DFT results

| Crystal | Space group | Method | Remark | Volume per atom [Å³ per atom] |
|---|---|---|---|---|
| Co4C2AsCl | P-6m2 | SevenNet-0 (machine-learned potential) | doubtful: it relaxed to a cell whose proportions differ from the given one's by over 8% | 11.2 |
| Zn$_{2}$HfSnO$_{6}$ | R3, #146 | PBE | - | 11.9 |